Calculated properties

rev-vdW-DF2 predicts that monoclinic SnGe3Se4 (Pm) has a hole mass (harmonic mean over directions) of 0.351 m_e.